First-principles data

Crystal  Space group  Case  Theory  Result  lab value
CaSn2  No. 186  -  r2SCAN  heat of formation -0.53 eV atom⁻¹  -
Hf4ON4  No. 8  -  r2SCAN+rVV10  volume 12.5 Å³/atom  -
InTiSbO6  No. 102  temperature: 300, bands: hse06, carriers: holes, doping: 19  strained cells' levels (r2SCAN, without spin-orbit coupling)  deformation potential E_def of the valence band 1.2 eV  -
Cs3Li2GeAs3  No. 189  -  DD-RSH-CAM with spin-orbit coupling  theoretical VBM–CBM gap 1.91 eV  -
BaRh2P2  No. 139  wavelength: 633, thickness: 10  r2SCAN+rVV10  CIELAB chroma C*ab 4; α_sol (flat surface) 52 %; daylight transmittance at a film thickness of 10 nm 42 %; hyperbolic bandwidth 0.00 eV; absolute reflectance anisotropy between polarizations at 633 nm 5 points  -
TaNbNF7  No. 4  -  the Bethe-Salpeter equation (on r2SCAN's bands)  Eb^BSE (lowest singlet exciton) 1.528 eV; energy of the first bright exciton relative to the lowest singlet exciton 0.000 meV; energy of the first non-dark singlet exciton relative to the lowest singlet 0.000 meV; first bright exciton's total oscillator strength 1.42 per nm³; oscillator strength of the first bright exciton along its strongest polarization direction 4.3 per nm³; singlet–triplet energy gap ΔEST 332.0 meV  -
TaAs2S2  R3m  -  PBEsol with the coupling to phonons  Sommerfeld constant γ 9.91 mJ/(mol K²)  -
TlBiTe2  No. 166  -  HSE06  theoretical direct band gap 0.68 eV  -
CaMn2Sb2  No. 164  -  HSE06  theoretical direct band gap 1.96 eV  -
Li15Cu8Si8  No. 166  -  r2SCAN  mass density 3.68 g/cm^3; formation energy ΔEcp relative to the most competing phases 0 meV per atom; cohesion energy 3.25 eV atom⁻¹; electronic density of states at the Fermi level N(EF) 0.23 per eV per atom  -
KY(CO3)2  No. 149  -  HSE06  theoretical direct band gap 5.99 eV  -
SrAg  Cmcm  -  PBE  mass density 5.03 g/cm^3; formation energy ΔEcp relative to the most competing phases -37 meV per atom; cohesion energy 2.39 eV atom⁻¹; electronic density of states at the Fermi level N(EF) 0.63 per eV per atom  SrAg (orthorhombic, Pnma): density = 5.13 g/cm³ (X-ray diffraction)